crystal & symmetry & case & functional & remark & result \\
\hline
bare W(110) slab & - & tetrakis(ethylmethylamido)hafnium adsorbed on a full inhibitor layer of butylphosphonic acid (bound by BuPO3H2 → PC4H10O3* + ½ H2; 5.4 per nm²), less one molecule per cell,, A = 1.48 nm² per cell & r²SCAN+rVV10 & not checked against measurements; the reference layer relaxed to a lower form & ΔE$_{ads}$ for the molecularly adsorbed state (negative = stable) -0.71 eV \\
gas-phase reaction IrI → Ir + I & - & - & a collision-limit estimate on CCSD(T)//PBE0-D3(BJ) & not checked against measurements; spin-orbit coupling is treated only roughly & log10 of the upper limit to the high-pressure-limit rate constant (s⁻¹) at 200 °C -11.3; log10 of the upper limit to the high-pressure-limit rate constant (s⁻¹) at 300 °C -6.7; log10 of the upper limit to the high-pressure-limit rate constant (s⁻¹) at 400 °C -3.5 \\
Al8Mo3 & C2/m & stoichiometric crystal, cell with β = 101° & RPBE + transition-state theory with r²SCAN vibrations & the same calculation in r2SCAN missed its lab check on diffusion in compounds; a lower path may exist & activation energy for net-transport (non-tracer) diffusion of Mo along the c axis at 300 °C 4.66 eV; lg D of Mo parallel to c at 100 °C, mass-transport diffusivity rather than tracer diffusivity, D in cm² s⁻¹ -63.4; lg D of Mo parallel to c at 300 °C, mass-transport diffusivity rather than tracer diffusivity, D in cm² s⁻¹ -41.5; lg D of Mo parallel to c at 400 °C, mass-transport diffusivity rather than tracer diffusivity, D in cm² s⁻¹ -35.4 \\
AsGa & #216 & pure shear stress on the (001) plane in the [110] direction & RPBE & the same calculation in r2SCAN missed its lab check & theoretical shear strength at the first true-stress peak 8.85 GPa \\
clean Si(100)-p(2×2) with buckled dimers & - & C atom (bonded to 2 H, O and C) of intact adsorbed EtOH, coverage = 0.85/nm2 & r²SCAN on r²SCAN+rVV10 geometries & - & Bader atomic charge q(C) in the electronic ground state 0.33 e \\
the gas-phase dissociative electron attachment e⁻ + NiOBr → NiO + Br⁻ & - & - & r²SCAN-D4//ωB97X-D3(BJ) & not checked against measurements & thermochemical threshold at 0 K -0.11 eV \\
HBr/C54-TiSi$_{2}$(131) (Si/Ti-terminated, axis convention a < b < c) & - & - & detailed balance with unit sticking on rev-vdW-DF2 & this method missed its lab check on binding energies; some starts fell apart, so it may be short-lived & log10 k$_{des}$(200 °C) in s⁻¹ 12.5; log10 k$_{des}$(300 °C) in s⁻¹ 12.8; log10 k$_{des}$(400 °C) in s⁻¹ 13.0 \\
amorphous Si$_{3}$N$_{4}$, surface groups: 4.3 NH$_{2}$/nm² + 4.3 NH/nm² & - & reaction N-H* + Ru(EtCp)(NC4H4) → N-Ru(EtCp)* + pyrrole (Ru(EtCp)(NC4H4) = (ethylcyclopentadienyl)(pyrrolyl)ruthenium) at a full inhibitor layer of acetic acid (bound by AcOH + NH2* → C2H3O2* + NH3; 4.3 per nm²), less one molecule per cell,, A = 1.16 nm² per cell & HSE06-D3(BJ)//r²SCAN+rVV10 & not checked against measurements; its edge-sharing tetrahedra may be unusually reactive; one patch of a glass that a learned potential made; the slab has a lower form & TS energy relative to separated reactants 1.16 eV; E$_{TS}$ − E$_{IS}$, with the adsorbed state as initial state (IS) 2.23 eV; increase in TS energy caused by the inhibitor, relative to the uninhibited surface, each at its best site 0.91 eV; energy of the adsorbed products relative to the separated reactants 1.00 eV; ΔE$_{r}$ for non-interacting reactants going to non-interacting products 2.02 eV \\